Computed values

## wurtzite InN, +1.5% uniaxial strain along [1-100], other dimensions held
HSE06 results
calculated smallest direct gap: 0.426 eV
experimental value: unstrained InN (P63mc): band gap 0.7 eV (300 K, direct)